{"compound": "Pt₂Si₃", "space_group": "P6₃/mmc", "system": "Rh dopant on a Si site (6-fold site), 16.7% Rh", "method": "SOGGA", "D(E) averaged from about 0.4 eV below to about 0.4 eV above E_F [states/eV per atom]": 0.409}